Computed values

According to rev-vdW-DF2, Al(C2H5)2* + TiI4* -> Al(C2H5)2I* + TiI3* on γ-TiAl(110) with Al termination (remark: the saddle has no imaginary mode on a rigid slab; the program warned about an electronic state; close to its periodic image, so may depend on the cell's size; a reactant or product has no intact minimum) has a Ti–I distance in the transition state, breaking bond of 3.80 Å, a forming Al-I bond distance at the TS of 3.42 Å and a q$_{ads}$(TS), net Bader charge of -2.00 e.
At the rev-vdW-DF2 level, Ti(NH$_3$)I$_3$* dissociation to Ti(NH$_3$)I$_2$* + I* on the TiN(100) surface exposing both N and Ti shows a Ti–I distance in the transition state, breaking bond of 4.07 Å, an abs(ν$_{imag}$) at the TS, rigid slab of 24 cm-1, a q$_{ads}$(TS), net Bader charge of -0.36 e and a ZPE correction to E$_a$,fwd of -0.01 eV.
According to rev-vdW-DF2, bond scission in adsorbed TiI3 yielding TiI2* + I* on the Si/Ti-terminated (131) plane of the C54 polymorph of TiSi2 (Miller indices for a < b < c) has a Ti–I distance in the transition state, breaking bond of 3.61 Å, an abs(ν$_{imag}$) at the TS, rigid slab of 42 cm-1, a q$_{ads}$(TS), net Bader charge of -0.29 e and a ZPE correction to E$_a$,fwd of -0.01 eV.